{"formula": "CoNiB2", "sg": "Pmn21, no. 31", "case": "uniaxial [100] strain of -1.5%, laterally clamped", "xc": "PBE", "density of states N(E) averaged over approximately EF ± 0.2 eV [states/eV per atom]": 0.449, "total energy per atom referenced to zero strain [meV atom⁻¹]": 2.416, "uniaxial stress (+ tensile, − compressive) [GPa]": -6.727}